Computed values

Q: What does r2SCAN+rVV10 shifted to the HSE06 gap give for AgBiSnS4 (No. 74)?
A: The refractive index for 589 nm light polarised parallel to the a-axis is 3.25, the real part of the refractive index for E ∥ b at 589 nm is 3.34 and the real part of the refractive index for E ∥ c at 589 nm is 3.39.

Task: estimate the r2SCAN shifted to the HSE06 gap result for Ba2Cu3O5 (No. 65).
Answer: refractive index for 589 nm light polarised parallel to the a-axis 3.22, real part of the refractive index for E ∥ b at 589 nm 2.63 and real part of the refractive index for E ∥ c at 589 nm 1.94

Q: What does r2SCAN+U shifted to the HSE06 gap give for In2VF6 (P21/c)?
A: The RI at 589 nm (58° from the c axis) is 0.85, the real part of the refractive index for E ∥ b at 589 nm is 1.75 and the principal refractive index at 589 nm (20° from a) is 1.91.

Q: What does r2SCAN shifted to the HSE06 gap + spin-orbit coupling give for BaPaPO2 (No. 99)?
A: The index of refraction at 589 nm for light polarized perpendicular to the c-axis is 2.70 and the real part of the refractive index for E ∥ c at 589 nm is 3.49.

Task: estimate the r2SCAN+rVV10 shifted to the HSE06 gap result for C2H5N11O2 (P-1).
Answer: principal refractive index at 589 nm (51° from a) 1.57, RI at 589 nm (22° from the c axis) 1.77 and principal refractive index at 589 nm (41° from a) 1.91

Q: What does r2SCAN shifted to the HSE06 gap give for KY(CN2)2 (Pbcn)?
A: The refractive index for 589 nm light polarised parallel to the a-axis is 2.24, the real part of the refractive index for E ∥ b at 589 nm is 1.72 and the real part of the refractive index for E ∥ c at 589 nm is 1.68.

Task: estimate the r2SCAN+rVV10 shifted to the HSE06 gap result for RbIrCl6 (No. 166).
Answer: index of refraction at 589 nm for light polarized perpendicular to the c-axis 1.94 and real part of the refractive index for E ∥ c at 589 nm 2.42

Task: estimate the r2SCAN shifted to the HSE06 gap result for CaBeF4 (I41/amd).
Answer: index of refraction at 589 nm for light polarized perpendicular to the c-axis 1.40 and real part of the refractive index for E ∥ c at 589 nm 1.42
In experiments on CaBeF4 (I41/amd), the refractive index is 1.388 (at 589 nm, least principal value) and the refractive index is 1.393 (at 589 nm, greatest principal value).

Task: estimate the r2SCAN shifted to the HSE06 gap result for CaGe3S4 (No. 63).
Answer: refractive index for 589 nm light polarised parallel to the a-axis 4.04, real part of the refractive index for E ∥ b at 589 nm 3.91 and real part of the refractive index for E ∥ c at 589 nm 4.60

Q: What does r2SCAN shifted to the HSE06 gap give for HfB2O5 (P21/c)?
A: The principal refractive index at 589 nm (27° from a) is 1.90, the real part of the refractive index for E ∥ b at 589 nm is 1.91 and the RI at 589 nm (26° from the c axis) is 1.92.

Task: estimate the r2SCAN shifted to the HSE06 gap result for Sc2Se3 (C2/c).
Answer: real part of the refractive index for E ∥ b at 589 nm 3.42, refractive index at 589 nm nearly normal to the bc plane 3.50 and RI at 589 nm (3° from the c axis) 3.56

Q: What does r2SCAN shifted to the HSE06 gap give for LiHf(CO3)(PO4) (Pmn21)?
A: The refractive index for 589 nm light polarised parallel to the a-axis is 1.52, the real part of the refractive index for E ∥ b at 589 nm is 1.55 and the real part of the refractive index for E ∥ c at 589 nm is 1.50.

Task: estimate the r2SCAN shifted to the HSE06 gap result for NaPmS2 (No. 166).
Answer: index of refraction at 589 nm for light polarized perpendicular to the c-axis 2.40 and real part of the refractive index for E ∥ c at 589 nm 2.25

Q: What does r2SCAN+rVV10 shifted to the HSE06 gap give for C4H10TeS2Br4 (No. 1)?
A: The n (λ = 589 nm, E at 54° to b) is 2.33, the principal refractive index at 589 nm (23° from a) is 2.37 and the n (λ = 589 nm, E at 39° to b) is 2.46.

Task: estimate the r2SCAN+rVV10 shifted to the HSE06 gap result for TlCdPS4 (No. 11).
Answer: refractive index at 589 nm nearly normal to the bc plane 2.63, real part of the refractive index for E ∥ b at 589 nm 2.64 and RI at 589 nm (9° from the c axis) 2.78

Task: estimate the r2SCAN+rVV10 shifted to the HSE06 gap result for Na2CdTe2 (No. 72).
Answer: refractive index for 589 nm light polarised parallel to the a-axis 2.68, real part of the refractive index for E ∥ b at 589 nm 2.68 and real part of the refractive index for E ∥ c at 589 nm 2.79

Q: What does r2SCAN+rVV10 shifted to the HSE06 gap give for CsHfCl5 (No. 71)?
A: The refractive index for 589 nm light polarised parallel to the a-axis is 1.80, the real part of the refractive index for E ∥ b at 589 nm is 1.86 and the real part of the refractive index for E ∥ c at 589 nm is 1.85.

Q: What does r2SCAN+U+rVV10 shifted to the HSE06 gap give for TlMnSnBr5 (No. 15)?
A: The RI at 589 nm (35° from the c axis) is 2.17, the principal refractive index at 589 nm (12° from a) is 2.18 and the real part of the refractive index for E ∥ b at 589 nm is 2.20.

Q: What does r2SCAN+rVV10 shifted to the HSE06 gap give for (NH4)2CuF4·2H2O (C2/c)?
A: The principal refractive index at 589 nm (13° from a) is 1.42, the real part of the refractive index for E ∥ b at 589 nm is 1.46 and the RI at 589 nm (30° from the c axis) is 1.46.

Q: What does r2SCAN shifted to the HSE06 gap give for paraelectric lithium tantalate?
A: The index of refraction at 589 nm for light polarized perpendicular to the c-axis is 2.16 and the real part of the refractive index for E ∥ c at 589 nm is 2.21.
As measured, LiTaO3 (R3c) has a refractive index of 2.1834 (single crystal, at 600 nm, in the basal plane, 298 K) and a refractive index of 2.18 (at 550 nm, along c, 300 K).

Q: What does r2SCAN shifted to the HSE06 gap give for strontium selenite (No. 11)?
A: The RI at 589 nm (16° from the c axis) is 1.77, the real part of the refractive index for E ∥ b at 589 nm is 1.89 and the principal refractive index at 589 nm (33° from a) is 1.93.

Task: estimate the r2SCAN+rVV10 shifted to the HSE06 gap result for C8H6O6Pb (No. 2).
Answer: principal refractive index at 589 nm (7° from a) 1.68, RI at 589 nm (38° from the c axis) 2.07 and n (λ = 589 nm, E at 46° to b) 2.09

Q: What does r2SCAN shifted to the HSE06 gap give for NaSm3Ti2Sb2O14 (No. 12)?
A: The refractive index for 589 nm light polarised parallel to the a-axis is 2.06, the real part of the refractive index for E ∥ b at 589 nm is 2.07 and the refractive index at 589 nm normal to the ab plane is 2.13.

Q: What does r2SCAN+rVV10 shifted to the HSE06 gap give for C3H2N6O2 (No. 19)?
A: The refractive index for 589 nm light polarised parallel to the a-axis is 1.84, the real part of the refractive index for E ∥ b at 589 nm is 1.58 and the real part of the refractive index for E ∥ c at 589 nm is 1.83.